DFT-HSE06 predicts that Ca on Al's site next to Zr on Al's site in wurtzite AlN (P63mc) (charge +1, spin 1/2, about C1 symmetry, nucleus: Zr with 4 N at 1.99 to 2.07 Å, part of the defect, 4.73 Å from the atom with the most spin) (remark: the isotropic part is numerically unsure by about 3 MHz; the isotropic part lacks core polarization) has a principal ⁹¹Zr hyperfine value (smallest in size) of -0.06 MHz, a principal ⁹¹Zr hyperfine value (middle in size) of 0.07 MHz and a principal ⁹¹Zr hyperfine value (largest in size) of 0.17 MHz.